{"compound": "N₂O adsorbed on Ru(0001) already carrying 2.9 PF₃ adsorbates per square nanometre", "system": "supercell area of 1.02 nm²", "method": "rev-vdW-DF2", "remark": "this method missed its lab check on clean surfaces; an adsorbed state may be short-lived", "adsorption energy relative to that on the clean surface (positive = destabilized) [eV]": 0.06}
{"compound": "Rh(EtCp)(cod) adsorbed on Rh(211) precovered with 7.3 CO per nm²", "system": "1.78 nm² cell, cod: 1,5-cyclooctadiene", "method": "optB88-vdW//rev-vdW-DF2", "remark": "the same calculation in rev-vdW-DF2 missed its lab check on clean surfaces; an adsorbate's ring lies on the surface, and has nearly left its metal; an adsorbed state may be short-lived", "adsorption energy relative to that on the clean surface (positive = destabilized) [eV]": 1.07}
{"compound": "NH₂ on (211)-oriented iridium with a preadsorbed MeCp density of 1.6 × 10¹⁴ cm⁻²", "system": "supercell area of 1.82 nm²", "method": "r2SCAN+rVV10//rev-vdW-DF2", "remark": "the same calculation in rev-vdW-DF2 missed its lab check on clean surfaces; the clean surface's cell may differ in width", "adsorption energy relative to that on the clean surface (positive = destabilized) [eV]": 0.19}
{"compound": "Zn(C2H5)2 adsorbed on Mo(110) precovered with 3.6 N(CH3)2 per nm²", "system": "1.12 nm² cell", "method": "r2SCAN+rVV10//rev-vdW-DF2", "remark": "the same calculation in rev-vdW-DF2 missed its lab check on clean surfaces; the layer rearranges into a higher form than its reference, and a lower one may exist; an adsorbed state may be short-lived; it may split as it lands", "adsorption energy relative to that on the clean surface (positive = destabilized) [eV]": 1.18}